DFT results

Ca-Mg-Al compound CaMg$_2$Al (Cmcm) by r2SCAN meta-GGA → unscreened free-carrier plasma energy ħω_p 4.18 eV, minimum unscreened plasma energy over polarizations 3.92 eV, energy of the lowest plasmon mode 11.22 eV, negative of the ratio of the real to the imaginary part of the permittivity at 633 nm 0.67, absorptance averaged over the solar spectrum in the opaque limit 32 %, fraction of daylight transmitted by a 10-nm-thick film 20 %
Sc-Ni-Sn compound ScNi$_2$Sn$_3$ (I4/mmm) by r2SCAN meta-GGA → unscreened free-carrier plasma energy ħω_p 4.21 eV, minimum unscreened plasma energy over polarizations 3.08 eV, energy of the lowest plasmon mode 14.42 eV, negative of the ratio of the real to the imaginary part of the permittivity at 633 nm 0.11, absorptance averaged over the solar spectrum in the opaque limit 42 %, fraction of daylight transmitted by a 10-nm-thick film 25 %
Ti-Nb-In compound Ti$_4$NbIn$_3$ (I4/mmm) by r2SCAN meta-GGA → unscreened free-carrier plasma energy ħω_p 1.98 eV, minimum unscreened plasma energy over polarizations 1.57 eV, energy of the lowest plasmon mode 14.63 eV, absorptance averaged over the solar spectrum in the opaque limit 43 %, fraction of daylight transmitted by a 10-nm-thick film 19 %, energy width ΔE of the hyperbolic window 0.00 eV
ordered Zn$_2$In$_{0.5}$Ga$_{0.5}$ (F$\bar{4}$3m) by r2SCAN meta-GGA → unscreened free-carrier plasma energy ħω_p 9.90 eV, energy of the lowest plasmon mode 12.18 eV, negative of the ratio of the real to the imaginary part of the permittivity at 633 nm 3.2, absorptance averaged over the solar spectrum in the opaque limit 8 %, fraction of daylight transmitted by a 10-nm-thick film 12 %, absorptive part ε$_2$ of the interband dielectric function averaged from 800 to 2500 nm 92
ThCr2Si2-type KNi$_2$Se$_2$ by r2SCAN meta-GGA → unscreened free-carrier plasma energy ħω_p 2.50 eV, minimum unscreened plasma energy over polarizations 1.81 eV, energy of the lowest plasmon mode 2.85 eV, width of the transparency window above the plasmon 0.71 eV, absorptance averaged over the solar spectrum in the opaque limit 68 %, fraction of daylight transmitted by a 10-nm-thick film 54 %
Ti-Co-Pt compound Ti$_4$Co$_2$Pt$_3$ (P$\bar{3}$m1) by r2SCAN meta-GGA → unscreened free-carrier plasma energy ħω_p 2.15 eV, minimum unscreened plasma energy over polarizations 1.89 eV, energy of the lowest plasmon mode 12.95 eV, absorptance averaged over the solar spectrum in the opaque limit 46 %, fraction of daylight transmitted by a 10-nm-thick film 19 %, energy width ΔE of the hyperbolic window 0.00 eV
C14 Laves phase SmRe$_2$ by r2SCAN meta-GGA → unscreened free-carrier plasma energy ħω_p 3.73 eV, minimum unscreened plasma energy over polarizations 3.66 eV, energy of the lowest plasmon mode 16.60 eV, negative of the ratio of the real to the imaginary part of the permittivity at 633 nm 0.19, absorptance averaged over the solar spectrum in the opaque limit 35 %, fraction of daylight transmitted by a 10-nm-thick film 16 %
Nb12GaSn3 (Pmmm) by r2SCAN meta-GGA → unscreened free-carrier plasma energy ħω_p 3.07 eV, energy of the lowest plasmon mode 18.93 eV, absorptance averaged over the solar spectrum in the opaque limit 39 %, fraction of daylight transmitted by a 10-nm-thick film 19 %, energy width ΔE of the hyperbolic window 0.00 eV, absorptive part ε$_2$ of the interband dielectric function averaged from 800 to 2500 nm 45